Task: estimate the PET-OMat-S+D3(BJ) (machine-learned potential) result for Be2Cd2HgSe5 (No. 160) (remark: without LO-TO splitting).
Answer: top zone-centre optical mode 556 cm⁻¹

Experimentally, HgTe (F-43m) has a density of 8.17 g/cm³.
Task: estimate the r2SCAN+D3(BJ) result for mercuric telluride (No. 62).
Answer: ρ 8.178 g/cm^3, mean NN distance 2.754 angstrom, a-axis length 9.252 angstrom, b-axis lattice constant 4.505 angstrom, unit-cell edge length c 6.395 angstrom and mean separation ⟨d⟩ between tellurium and its 3 closest neighbors 2.779 angstrom

Q: What does GFN1-xTB (tight binding) give for GaAl2P3 (No. 44)?
A: The volume is 21.8 Å^3/atom.

Task: estimate the rVV10 result for Li2MgBr4 (No. 65) (+1.5% shear strain between [100] and [001]).
Answer: energy relative to the unstrained structure 0.177 meV atom⁻¹ and shear stress 0.161 GPa